Simulation summary

TM gives a neutral phosphorus vacancy defect (Vac_P) (4-fold site) in Cd₄CsP₃ [P4/mmm] (supercell size: 32 atoms) a highest spin magnetic moment among all atomic sites of 0.056 μB.